Simulation summary

orthorhombic CuKS (Pnma, orthorhombic), (001) surface, film thickness 9.3 Å | HSE06 hybrid DFT | E_vac − E_CBM 2.30 eV
Zr6Ga2P (P-62m) | DFT (PBEsol) | elastic constant C33 196.2 GPa | elastic constant C44 68.83 GPa | highest Gamma-point phonon wavenumber of the calculated cell 377.3 cm⁻¹ | ν (Hill average) 0.281 | longitudinal sound velocity v_l (polycrystalline) 5.596 km s⁻¹ | transverse elastic wave velocity in the polycrystal 3.088 km s⁻¹
Pb4GeTe5 (I4), (100) surface, 15.0 Å film | DFT (PBEsol) | E_vac − E_CBM 3.85 eV
TiIrGe (Pnma), (001) surface, 11.0 Å film | HSE06 hybrid DFT | density of states N(E) averaged over approximately E_F ± 0.2 eV 0.382 states/eV per atom